First-principles data

## tetragonal AuRh4La2As3 (space group P-4m2), neutral lanthanum antisite on the rhodium site (site 2 of 3), 30 atoms per supercell, pure elements as reference
GGA-PBEsol results
defect formation enthalpy ΔH_f: 1.25 eV

## monoclinic AuAgK4P2 (space group C2/m), neutral silver-site vacancy, 32 atoms per supercell, pure elements as reference
r2SCAN+D3(BJ) results
remark: doubtful: it includes the strain energy of another functional's geometry
defect formation enthalpy ΔH_f: 1.32 eV

## triclinic Cu2RuSc8 (space group P-1), neutral scandium-site vacancy (next to 1 Cu and 1 Ru), 33 atoms per supercell, pure elements as reference
HSE06 results
remark: doubtful: it includes the strain energy of another functional's geometry
defect formation enthalpy ΔH_f: 2.32 eV

## Ga2TeSe, neutral selenium-site vacancy in a sheet, 32 atoms per supercell, pure elements as reference
HSE06 results
defect formation enthalpy ΔH_f: 3.05 eV